First-principles data

Compound & Symmetry & Case & Functional & Remark & Result \\
\hline
TiSiC$_2$ & No. 160 & +2.4% strain applied along the [0001] axis & DFT (LDA) & - & strain energy 6.945 meV/atom; uniaxial stress σ (positive in tension) 8.226 GPa \\
TaNbRu2 & I4/mmm & - & LAK & - & volume per atom 16.5 A^3/atom \\
HfZr$_2$SnO$_8$ & No. 38 & - & MACE-MPA-0 (machine-learned potential) & - & lowest ω$_{opt}$(Γ) (< 0 if imaginary) -55.72 cm⁻¹ \\
NiAgCu$_4$Al$_2$ & No. 160 & +1.6% strain applied along the [11$\bar{2}$0] axis & DFT-PBEsol & - & volume per atom 12.6 A^3/atom \\
V2TaNbC4 & C2/m & - & PET-OMat-S (machine-learned potential) & - & isotropic shear modulus μ (Hill approximation) 177.1 GPa; Hill-averaged Young's modulus 439.1 GPa; Voigt-Reuss-Hill Poisson ratio ν$_{VRH}$ 0.240; longitudinal sound speed in the polycrystalline material 7.753 km/s; v$_t$ (polycrystal) 4.536 km/s; Debye temperature derived from elastic moduli 690.0 K \\
BiAsSeTe$_2$ & - & 2D slab, same cell size and shape as BiInSeTe$_2$ & HSE03 & doubtful & E$_{vac}$ − E$_{CBM}$ 4.96 eV \\
HfNbAlC & No. 164 & +3% strain applied along the [0001] axis & DFT-r2SCAN & - & average transverse strain -0.651 % \\
Ge$_3$ZrSn$_2$O$_9$ & No. 164 & - & DFT-PBE & - & effective mass of electrons 0.49 m0 \\